DFT results

| Crystal | Space group | Case | Functional | Remark | Result |
|---|---|---|---|---|---|
| hydroxylated (-111) surface of monoclinic HfO2 with 2.3 terminal OH/nm² and 2.3 bridging OH/nm² | - | band of the Hf-O stretch of O bonded to Hf and Si (one mode per cell) at the reacting site after the step O-H* + SiMe3Cl → O-SiMe3* + HCl, supercell cross-section 1.3 nm² | r2SCAN+rVV10 | such values missed their lab check in r2SCAN+rVV10; the product may have lower forms; less sure, as it couples to atoms that were held | harmonic vibrational frequency 426 cm^-1; harmonic frequency with H replaced by D 402 cm^-1 |
| α-cristobalite SiO2(101) with 4.9 single silanols per nm² | - | gain peak (mostly the C-H stretch of CH bonded to two C and Hf) in the infrared difference spectrum (after less before, reacting groups only, field normal to the surface, 20 cm-1 line width) of the step O-H* + Hf(MeCp)2Me(OMe) → O-Hf(MeCp)2Me* + MeOH, 1.6 nm² cell | r2SCAN+rVV10 | such values missed their lab check in r2SCAN+rVV10; the product may have lower forms | harmonic vibrational frequency 3227 cm^-1 |
| (0001) face of beta-Si3N4 carrying 6.0 NH2 sites and 6.0 NH sites per nm² | - | band of the less bonded N-H stretch of hydrogen-bonded NH2 bonded to Hf and Si (one mode per cell) at the reacting site after the step N-HfCl3* + NH3 → N-HfCl2(NH2)* + HCl (earlier: HfCl4 binds at N-H and loses Cl as HCl), supercell cross-section 1.5 nm² | PBEsol | such values missed their lab check in r2SCAN+rVV10; the product may have lower forms | harmonic vibrational frequency 3396 cm^-1 |
| bare Co(0001) surface | - | band of the Co-S stretch of S bonded to C and three Co (mixed with the skeletal bend at S bonded to C and three Co; skeletal bend at Co bonded to 9 Co and S; the higher in wavenumber of 2 such; one mode per cell) at the reacting site after the step EtSH → SEt* + H* (EtSH dissociates at a bond to H), supercell cross-section 0.8 nm² | PBEsol | such values missed their lab check in r2SCAN+rVV10; the product may have lower forms | harmonic vibrational frequency 386 cm^-1 |
| β-silicon carbide | - | B–B defect pair (B(Si)–B(Si)), 3C polytype, charge 0, Cs symmetry, local vibrational mode: the 2nd highest of 4, mostly of atoms other than the defect's B and B, in a phonon gap | RPBE at r2SCAN's lattice | its lab check passed, but had no case like this | harmonic frequency 716 cm^-1 |
| bare Ru(0001) surface | - | band of the bend of SiH bonded to three Ru (mixed with the antisymmetric stretch of H bonded to Ru and Si; the 2nd highest in wavenumber of 3 such; one mode per cell) at the reacting site before the step Cl* + SiH3* → SiH3Cl (earlier: SiH3Cl dissociates at its bond to Cl), supercell cross-section 1.0 nm² | rev-vdW-DF2 | such values missed their lab check in r2SCAN+rVV10 | harmonic vibrational frequency 534 cm^-1 |
| cubic indium oxide | - | N–Si defect pair (N(O)–Si(In)), charge +4, C1 symmetry, local vibrational mode: the 3rd highest of 6 found about its light atoms | HSE06 at r2SCAN's lattice | its lab check passed, but had no case like this; the defect has a further local mode, which wasn't calculated | harmonic frequency 882 cm^-1 |
| zinc-blende InP | F-43m | P on In's site next to interstitial H, charge +1, C3v symmetry, local vibrational mode: the 5th highest of 9 found about its light atoms, mostly of atoms other than the defect's H and P, 2-fold degenerate | r²SCAN | further local modes may be missing; may lie within the host's longitudinal optical band | harmonic frequency 352 cm^-1 |
| bare GaN(10-10) | - | band of the torsion of CH3 bonded to Si (one mode per cell) at the reacting site after the step SiMe3(NMe2) → SiMe3* + NMe2*, 1.0 nm² cell | PBEsol | the product may have lower forms | harmonic vibrational frequency 325 cm^-1 |
| ordered Hf0.5Zr0.5O2 | #7 | Mg–Si defect pair (Mg(Hf)–Si(Hf)), polar orthorhombic phase, Hf and Zr in alternate (001) planes, charge -2, C1 symmetry, local vibrational mode: the 3rd highest of 3, mostly of atoms other than the defect's Si | HSE06 at r2SCAN's lattice | its lab check passed, but had no case like this | harmonic frequency 854 cm^-1 |
| zinc oxide (ZnO) | - | Cu–Si defect pair (Cu(Zn)–Si(Zn)), charge +2, C1 symmetry, local vibrational mode: the 2nd highest of 4 | PBEsol at r2SCAN's lattice | its lab check passed, but had no case like this | harmonic frequency 790 cm^-1 |
| H-passivated Ge(100)-2×1 surface made up of H–Ge–Ge–H dimers | - | band of the rock of CH3 bonded to N (mixed with the rock of CH3 bonded to C; rock of CH2 bonded to C and N; the higher in wavenumber of 2 such; one mode per cell) at the reacting site after the step Ge-H* + Hf(NEtMe)4 → Ge-NEtMe* + HfH(NEtMe)3, supercell cross-section 1.3 nm² | PBEsol | the product may have lower forms | harmonic vibrational frequency 1170 cm^-1 |